First-principles data

Within RPBE//rev-vdW-DF2, the loss of one O atom from adsorbed HCOOH to the Ir(211) surface, leaving CHOH* and O*, at a CO precoverage of 9.1 per nm² (supercell area of 1.09 nm²) (remark: the barrier may be too high, as the path starts above the reactants' lowest state; the reactant is unbound in this method, so this means little) is found to have an activation barrier from the adsorbed reactant of 1.80 eV.

the reaction N2H4* → NH2NH* + H* on Rh(111) precovered with 9.9 CO per nm² (1.01 nm² cell) was studied in rev-vdW-DF2 (remark: this method missed its lab check on clean surfaces' barriers), where its activation barrier from the adsorbed reactant equals 1.43 eV, its reverse activation barrier from the separately adsorbed products equals 1.01 eV and its energy of the transition state less that on the clean surface, both relative to the gas equals 0.08 eV.

Within RPBE//rev-vdW-DF2, Ni(CO)* dissociation to Ni* + CO* over Al-terminated NiAl(100) (remark: the barrier may be too low, as DFT didn't follow the whole path) is found to have an activation barrier from the adsorbed reactant of 1.10 eV.

Within optB88-vdW//rev-vdW-DF2, the surface reaction HCOOH* → COOH* + H* over Ru(0001) at a Me-amd coverage of 3.1 per nm² (1.59 nm² cell, Me-amd: N,N'-dimethylacetamidinate) (remark: the same calculation in rev-vdW-DF2 missed its lab check on clean surfaces' barriers) is found to have an activation barrier from the adsorbed reactant of 0.49 eV and a reverse activation barrier from the separately adsorbed products of 1.22 eV.